Simulation summary

bare Pt(111), surface Pt atom (bonded to H and 9 Pt; 0.1 Å above the adsorbate-free surface's top heavy atom) beside the adsorbed product of the step NH2* → NH* + H* (earlier: NH2 is adsorbed alone), coverage 0.94 per nm²
functional: r2SCAN on r2SCAN+rVV10 geometries
remark: the program warned about the relaxation's electronic state; the product may have lower forms
ground-state QTAIM charge of Pt: -0.05 e
net Bader charge of the core-ionized platinum atom, core-hole charge included: -0.04 e